ωB97M-V//ωB97X-D3(BJ) run on the gas-phase ion-pair formation e⁻ + GeH3(OMe) → GeH2(OMe)⁺ + H⁻ + e⁻ (remark: not checked against measurements) finished: E_th (thermochemical, 0 K) = 9.97 eV
ωB97M-V//ωB97X-D3(BJ) run on gas-phase dissociative electron attachment e⁻ + SeHMe → SeMe⁻ + H (remark: not checked against measurements) finished: E_th (thermochemical, 0 K) = 1.47 eV
PBE0-D3(BJ)//ωB97X-D3(BJ) run on the gas-phase dissociative electron attachment e⁻ + CoFCl → CoCl + F⁻ (remark: not checked against measurements) finished: E_th (thermochemical, 0 K) = 1.80 eV
CCSD(T)//ωB97X-D3(BJ) run on ion-pair production in the gas phase (e + SnF2Br → SnF2⁺ + Br⁻ + e) (remark: not checked against measurements) finished: E_th (thermochemical, 0 K) = 8.89 eV
r2SCAN-D4//ωB97X-D3(BJ) run on the gas-phase ion-pair formation e⁻ + BH2(tBu) → BH2⁻ + tBu⁺ + e⁻ (remark: not checked against measurements; a ground state's spin is unsure) finished: E_th (thermochemical, 0 K) = 9.98 eV
r2SCAN-D4//ωB97X-D3(BJ) run on gas-phase electron–PFBr2 collision process yielding the PBr2⁺ fragment ion, a neutral F atom and 2 free electrons (remark: not checked against measurements) finished: E_th (thermochemical, 0 K) = 13.27 eV
B2GP-PLYP-D3(BJ)//ωB97X-D3(BJ) run on gas-phase dissociative ionization e⁻ + MgH(NEtMe) → Mg(NEtMe) + H⁺ + 2 e⁻ (remark: not checked against measurements) finished: E_th (thermochemical, 0 K) = 16.46 eV
r2SCAN-D4//ωB97X-D3(BJ) run on dissociative attachment process e + C2F5COF → F + CF3CFCFO⁻ in the gas phase, parent molecule: pentafluoropropionyl fluoride (remark: not checked against measurements) finished: E_th (thermochemical, 0 K) = 1.49 eV
r2SCAN-D4//ωB97X-D3(BJ) run on gas-phase dissociative electron attachment e⁻ + GaEtCl → GaEt + Cl⁻ (remark: not checked against measurements) finished: E_th (thermochemical, 0 K) = -0.29 eV
PBE0-D3(BJ)//ωB97X-D3(BJ) run on the gas-phase dissociative electron attachment e⁻ + N2H4 → NH2⁻ + NH2, parent molecule: hydrazine (remark: not checked against measurements) finished: E_th (thermochemical, 0 K) = 2.17 eV
B2GP-PLYP-D3(BJ)//ωB97X-D3(BJ) run on gas-phase dissociative ionization e⁻ + RhCp(CO)(PMe3) → RhCp(PMe3)⁺ + CO + 2 e⁻ (remark: not checked against measurements) finished: E_th (thermochemical, 0 K) = 8.59 eV
PBE0-D3(BJ)//ωB97X-D3(BJ) run on gas-phase dissociative ionization e⁻ + iPr → CH3CH + CH3⁺ + 2 e⁻, parent molecule: isopropyl radical (remark: not checked against measurements; a ground state's spin is unsure) finished: E_th (thermochemical, 0 K) = 14.16 eV